Sb4AlNAs4 in I-4, uniaxial [110] strain of -0.5% by DFT-HSE06 (remark: doubtful) -> theoretical lowest direct bandgap 0.552 eV
BaCaBiPO6 in R3 by SOGGA11 -> theoretical lowest direct bandgap 3.124 eV